Calculated properties

Calculations on monoclinic TiIn2Br2I4 (space group C2/m) (using the In2ZrBr2I4 cell parameters) with HSE06 yield an average nearest-neighbour interatomic distance of 2.808 Å and a mean distance between the titanium site and the 6 closest atoms of 2.669 Å.
With DD-r2SCANH, we obtain for triclinic C14H6Mn2O6 (space group P-1) (at 3 GPa) a calculated smallest direct gap of 5.322 eV.
Calculations on orthorhombic NiCoFe5Mn (space group Immm) (+3% (001) biaxial strain, out-of-plane dimension fixed) with PBEsol yield a N(E) within ~0.2 eV of EF of 1.097 states/eV per atom, a spin polarisation near the Fermi level of -14.22 %, a largest local magnetic moment (spin contribution) of 2.534 μ_B and an average in-plane normal stress (+ tensile, − compressive) of 11.24 GPa.
With SevenNet-l3i5 (machine-learned potential), we obtain for tetragonal WUN4 (space group P4/mmm) an E_f of -0.5 eV atom⁻¹.
Calculations on a 2D form of InCl3 with HSE06 yield an electron effective mass m* of 0.73 m₀.
Calculations on Pb3Sn2SSe4 (space group R3m) (-4.5% biaxial strain in the (0001) plane) with r2SCAN yield a unit-cell edge length a of 4.102 Å, a unit cell dimension c of 55.08 Å, a volumetric mass density of 7.493 g/cm³, an average nearest-neighbour interatomic distance of 2.972 Å, a min. Se–1NN distance of 2.962 Å and a maximum distance from Se to its first-shell neighbors of 3.053 Å.
Calculations on orthorhombic SbNS2Cl6 (space group Immm) with r2SCAN+D4 (remark: doubtful: it includes the strain energy of another functional's geometry) yield an E_f of -0.5 eV atom⁻¹.
Calculations on monoclinic Au2KCsCl8 (space group C2) (shear strain of +4.5% between the [010] and [001] directions) with v2-sregTM yield a calculated smallest direct gap of 2.183 eV.
With r2SCAN, we obtain for rhombohedral Ni7Mo6 (space group R-3m) (ε_[1-100] = +3%, uniaxial) a V/N of 13 Å³/atom.
With PBEsol, we obtain for CaFeNiSi2 (space group F222) a calculated Eg of 0.0 eV.
With vdW-DF, we obtain for rhombohedral Zr2ScLiO6 (space group R3) (remark: doubtful) a mh* (harmonic average over directions) of 2.923 m₀.
Calculations on orthorhombic Al5Fe3 (space group Cmmm) with BEEF-vdW (remark: doubtful) yield a N(E) within ~0.4 eV of EF of 0.567 states/eV per atom, a spin polarisation near the Fermi level of -20.44 % and a largest local magnetic moment (spin contribution) of 0.892 μ_B.